Computed values

With r2SCAN, we obtain for interstitial H (Hᵢ) in Ti2Ni-type Mg₂Pd (remark: in a cell of 24 atoms) a H binding energy (one added atom) of 0.09 eV and an effective volume of one added hydrogen atom of 3.9 Å³.